Computed values

BaSi7N10 [Pc] was studied in r2SCAN (remark: signs depend on the cell's orientation), where its purely electronic Pockels coefficient r62 equals -0.16 pm/V, its purely electronic Pockels coefficient r23 equals -0.06 pm/V, its purely electronic Pockels coefficient r13 equals 0.22 pm/V, its purely electronic Pockels coefficient r33 equals -0.02 pm/V, its purely electronic Pockels coefficient r53 equals 0.19 pm/V and its purely electronic Pockels coefficient r51 equals 0.22 pm/V.